Simulation summary

- zinc-blende BP [F-43m], Sr on B's site: HSE closest strontium–phosphorus distance, charge state +1 2.44 Å, displacement of Sr from the lattice site in charge state +1 0.86 Å, closest strontium–phosphorus distance, charge state 0 2.48 Å, displacement of Sr from the lattice site in charge state 0 0.85 Å, closest strontium–phosphorus distance, charge state -1 2.52 Å, displacement of Sr from the lattice site in charge state -1 0.84 Å
- InAl3P4 [P-43m], Sr incorporated on the In sublattice (Sr_{In}), ordered alloy: HSE closest strontium–phosphorus distance, charge state -1 2.77 Å, displacement of Sr from the lattice site in charge state -1 0.04 Å